Simulation summary

GaAlN₂ (010) surface (#8), 6.3 Å slab by PBE+D3 => conduction band minimum below the vacuum level 3.50 eV
Ba₂LaTaO₆ (010) surface (#12), 12.3 Å slab by GGA-PBE => conduction band minimum below the vacuum level 2.56 eV
germanium diselenide (110) surface (#122), 15.0 Å slab by HSE => conduction band minimum below the vacuum level 4.47 eV
Li₂TaSbO₆ (112̄0) surface (#148), 10.3 Å slab by HSE06@PBE => conduction band minimum below the vacuum level 4.36 eV
ScInN2 (P4/mmm), (110) surface, 9.1 Å film by HSEsol => conduction band minimum below the vacuum level 3.44 eV
KAuS (100) surface (#63), 12.5 Å slab by r²SCAN+D4 => conduction band minimum below the vacuum level 2.17 eV
In₂GaPAs₂ (010) surface (#44), 4.2 Å slab by GGA-PBEsol => conduction band minimum below the vacuum level 4.01 eV
HfSnSe₄ (#12), ultrathin sheet, 1-layer by PBE+D3(BJ) => conduction band minimum below the vacuum level 5.16 eV